DFT results

Formula & Space group & Case & Method & Result \\
\hline
tetragonal lanthanum ruthenium zinc carbide (LaRu2Zn2C) & P4/mmm, No. 123 & - & r2SCAN & density of states N(E) averaged over approximately EF ± 0.2 eV 0.470 states/eV per atom \\
orthorhombic RhPtZnGa intermetallic & Pmmm, No. 47 & - & MS0 & density of states N(E) averaged over approximately EF ± 0.2 eV 0.252 states/eV per atom \\
cubic barium zirconium niobium oxide (Ba2ZrNbO6) & Fm-3m, No. 225 & 4 GPa & HSE06 & density of states N(E) averaged over approximately EF ± 0.2 eV 0.188 states/eV per atom \\
BaLaIn2 & P4/mmm & - & HSE06 & density of states N(E) averaged over approximately EF ± 0.2 eV 0.513 states/eV per atom; mean Fermi speed 5.508 10⁵ m/s; Voigt–Reuss–Hill shear modulus 18.44 GPa; isotropic Young's modulus in the Voigt–Reuss–Hill (VRH) scheme 46.85 GPa; elastic constant C11 44.02 GPa; elastic constant C12 28.79 GPa \\